Calculations on AgCuAs2S2 in Pmn21, no. 31 (+1% biaxial strain parallel to (001), zero out-of-plane strain) with DFT (LDA) yield a theoretical band gap of 0.00 eV.

With GLLB-SC, we obtain for Ta2O5 in Cmmm a theoretical band gap of 4.41 eV. Experiment gives Ta2O5 (phase not stated) a band gap of 4.0 eV (n-type).